Simulation summary

## Pd₃Au₂Al (Cmmm, no. 65)
DFT (LDA) results
calculated energy band gap: 0.00 eV

## TlCrVI₆ (P312, no. 149), (11-20) surface plane, film thickness 7.1 Å
HISS results
calculated energy band gap: 1.82 eV